Relaxed structures from a DFT study of the reaction HCOOH* → COOH* + H* on Mo(321) precovered with 6.3 Br per nm²

They can include metastable forms and reference structures, such as a clean host or a free molecule. Learned potentials proposed many of the starting structures, and made any amorphous part.

A slab (Br7Mo66), relaxed in rev-vdW-DF2 with the first 30 atoms held:
73
Lattice="9.9571 0 0 -1.9914 11.1768 0 0 0 25" pbc="T T F"
Mo 0 0 6
Mo 7.966 1.863 6
Mo 5.974 3.726 6
Mo 3.983 5.588 6
Mo 1.991 7.451 6
Mo 0 9.314 6
Mo 2.987 0.532 6.841
Mo 0.996 2.395 6.841
Mo 8.961 4.258 6.841
Mo 6.97 6.121 6.841
Mo 4.978 7.983 6.841
Mo 2.987 9.846 6.841
Mo 5.974 1.065 7.683
Mo 3.983 2.927 7.683
Mo 1.991 4.79 7.683
Mo 0 6.653 7.683
Mo 7.966 8.516 7.683
Mo 5.974 10.379 7.683
Mo 8.961 1.597 8.525
Mo 6.97 3.46 8.525
Mo 4.978 5.322 8.525
Mo 2.987 7.185 8.525
Mo 0.996 9.048 8.525
Mo -0.996 10.911 8.525
Mo 3.983 0.266 9.366
Mo 1.991 2.129 9.366
Mo 0 3.992 9.366
Mo 7.966 5.854 9.366
Mo 5.974 7.717 9.366
Mo 3.983 9.58 9.366
Mo 6.986 0.799 10.212
Mo 5.002 2.666 10.234
Mo 3.013 4.521 10.216
Mo 1.018 6.383 10.216
Mo -0.976 8.261 10.2
Mo 6.981 10.122 10.226
Mo 2.019 8.766 11.029
Mo 0.03 1.318 11.079
Mo 8.013 3.173 11.067
Mo 6.018 5.046 11.072
Mo 4.027 6.903 11.061
Mo 0.032 10.634 11.066
Mo -0.967 5.601 11.82
Mo 3.009 1.858 11.863
Mo 1.032 3.703 11.923
Mo 6.999 7.44 11.905
Mo 4.976 9.326 11.856
Mo 3.005 11.167 11.919
Mo 5.992 2.347 12.734
Mo 2 6.1 12.729
Mo 7.975 9.779 12.713
Mo 7.962 0.466 12.806
Mo 4.006 4.196 12.788
Mo 0.019 7.942 12.755
Mo 8.957 3.094 13.493
Mo 7.002 4.778 13.493
Mo 5.002 6.772 13.486
Mo 3 8.515 13.494
Mo 1 10.363 13.46
Mo 0.997 1.042 13.581
Mo 3.857 1.591 14.315
Mo 2.037 3.394 14.297
Mo 0.017 5.378 14.325
Mo 8.071 7.114 14.271
Mo 5.916 8.998 14.341
Mo 3.99 10.87 14.309
Br 8.901 1.248 15.291
Br 5.079 4.953 15.345
Br 0.225 11.156 15.843
Br 3.739 8.857 16.078
Br 5.547 1.37 16.305
Br 7.444 8.37 16.412
Br 1.234 4.616 16.476
